Simulation summary

Crystal	Space group	Case	Theory	Calculated largest spacing between adjacent energy levels near the Fermi level [eV]	Calculated ε(lowest unoccupied) − ε(highest occupied) [eV]	Total magnetization of the cell [Bohr magnetons]	Maximum site-projected spin moment [Bohr magnetons]
Cs2GeAs2	Ibam	Se_As center, sublattice concentration 1/12	DD-PBE0	1.003	1.003	1	0.176